Computed values

Calculations on the recoil ejection of Hf from the surface of non-crystalline HfO2 bearing 6.7 OH nm⁻², then with Cl in place of OH at 1.7 nm⁻² (kick along the outward normal to the Hf atom, which has 6 Hf-O and 1 Hf-Cl bonds to the surface and lies 3.57 Å below the highest atom, 1.19 nm² cell at 0 K) with r2SCAN molecular dynamics (remark: not checked against measurements; a learned potential made the glass) yield an outward translational energy of desorbed HfCl(OH)3 (estimated, 21.13 eV recoil) of 6.44 eV and an outward translational energy of desorbed HfCl(OH)3 (estimated, 35.14 eV recoil) of 14.72 eV.